* non-crystalline In-Zn oxide of metal composition In:Zn = 5:1, In atom (bonded to 6 O; 3.67 Å from the defect) at an O vacancy (charge 0; the missing O was bonded to 1 In and 2 Zn; nearest metals Zn at 1.6 Å, Zn at 1.6 Å, In at 1.8 Å, In at 3.1 Å and In at 3.6 Å): HSE06 on r2SCAN geometries (remark: such values missed their lab check, which had only other elements; a learned potential made the glass) quadrupole coupling C_Q of ¹¹⁵In -333 MHz